formula; space group; case; functional; remark; result
Bi₃SbS₂Te₄; Cm; -; PBE0@PBE; -; calculated smallest direct gap 1.186 eV
BaMoS₃; P6₃/mmc; (10-10) surface plane, 17.3 Å film; PBEsol; -; "density of states within about 0.2 eV of the Fermi level 0.460 states/eV per atom; spin polarisation near the Fermi level 69.55 %; largest spin moment on one atom 0.843 μB"
hieratite (potassium silicofluoride); -; (110) surface plane, 8.6 Å film; PBE; -; ionization potential 8.1 eV
NbSn₂; Fddd; (010) surface plane, 9.9 Å film; LDA; doubtful: it includes the strain energy of another functional's geometry; surface energy 1.4 J/m2
La₂PtAuAl₆; Cm; (010) surface plane, 4.3 Å film; PBEsol; -; work function 4.0 eV
Ga₃PAs₂; P3m1; neutral Oᵢ defect, under -0.75% of biaxial strain in the (0001) plane ({111} on the underlying cubic axes), 24-atom cell, from the pure elements; PBE; -; formation energy -1.3 eV
CsKSiF₆; F-43m; -; PBEsol; doubtful; "Poisson's ratio (Hill average) 0.310; transverse speed of sound in a polycrystal 1.615 km/s; elastic Debye temperature 207.4 K"
Cs₂CrFeCl₆; C2/m; -; HSE06; -; magnetic moment 0.8 μB/atom
InTe (indium monotelluride); -; neutral V_{Te} defect in a sheet, 36-atom cell; AM05; -; electron affinity 4.4 eV
alpha-silicon nitride; -; S_{N} defect (site 1 of 4), 1 in 16; PW91; doubtful: it includes the strain energy of another functional's geometry; substitution energy 5.5 eV
Ta₆Ni₁₆Si₇; Fm-3m; Bi_{Si} defect (site 1 of 2), 1 in 7; r²SCAN; doubtful: it includes the strain energy of another functional's geometry; substitution energy 5.0 eV
Zn₄TeSSe₂; Pm; -; r²SCAN; doubtful: it includes the strain energy of another functional's geometry; energy of mixing from Zn2SSe and Zn2TeSe in the Pmc21 structure 26.79 meV/atom